Ag$_{2}$ZnZrSe$_{4}$ in #42 | SG4 | median energy of optical transitions 3.716 eV
In$_{2}$Ga$_{2}$P$_{3}$As in #42, aluminum dopant on a gallium site, 1 in 8 | evGW@r2SCAN | calculated max. energy gap near E$_{F}$ 1.477 eV | calculated electronic gap between occupied and empty levels 1.477 eV
(010)-oriented V$_{3}$C surface in #62, 13.1 Å film | DFT (PBEsol) | electronic density of states near the Fermi level (within about 0.2 eV) 0.968 states/eV per atom
RbVN$_{2}$ in #227, neutral vanadium vacancy, 32-atom cell | DFT (PBEsol) (remark: doubtful) | total magnetic moment per cell 0.331 μB | largest atomic spin magnetic moment 0.037 μB
Nb2WCrC2 in P4mm, (110) surface, 11.1 Å film | BLYP | vacuum work function 3.9 eV
CaPtAuAl2 in Fmm2 | r2SCAN meta-GGA | cell volume per atom 20 Å³/atom
(001)-oriented AgCuF$_{3}$ surface in #62, 5.5 Å film | r2SCAN meta-GGA (remark: doubtful) | largest atomic spin magnetic moment 0.771 μB
IrZnGa in #189 | EV93 | calculated band-gap energy 0.0 eV